Calculated properties

chlorinated monoclinic HfO2(-111), with 2.3 terminal Cl and 6.9 bridging Cl per nm², bis(ethylbenzene)molybdenum adsorbed, 1.31 nm² cell by r2SCAN+rVV10 (remark: an electron probably moves on adsorption; includes the strain of a crowded layer) => change in the cell's dipole moment on adsorption (positive if its positive end points outward) 0.91 e Å, zero-point correction to the adsorption energy 0.04 eV, harmonic entropy of adsorption (250 °C, 1 bar) -194 J/(mol K)